First-principles data

Within HSE06, CaZnPF (P4/nmm) is found to have a calculated VBM–CBM gap of 2.10 eV. Cs₂PdBi₂ (Cmcm) was studied in HSE06, where its calculated VBM–CBM gap equals 1.02 eV. Within r²SCAN, Li₂Pd₅Pb (P4/mmm) is found to have a calculated VBM–CBM gap of 0.00 eV. beta-ZrNI was studied in HSE06, where its calculated VBM–CBM gap equals 1.45 eV. CeBiO₃(IO₃) (Pca2₁) was studied in HSE06, where its calculated VBM–CBM gap equals 2.81 eV. PbThI₆ (P312) was studied in HSE06, where its calculated VBM–CBM gap equals 3.85 eV. K₂Ca(CO₃)₂ (R3̄m) was studied in HSE06, where its calculated VBM–CBM gap equals 6.35 eV. BaSrS2 (R-3m) was studied in HSE06, where its calculated VBM–CBM gap equals 3.22 eV. Hf₃GeO₈ (I4̄2m) was studied in HSE06, where its calculated VBM–CBM gap equals 6.39 eV. BaPb₂S₃ (C2/m) was studied in QSGW, where its calculated VBM–CBM gap equals 2.63 eV. Within optB86b-vdW, SbTe₃ (R3̄m) is found to have a calculated VBM–CBM gap of 0.00 eV. Within HSE06, NbBr₂F₂ (Immm) is found to have a calculated VBM–CBM gap of 2.89 eV.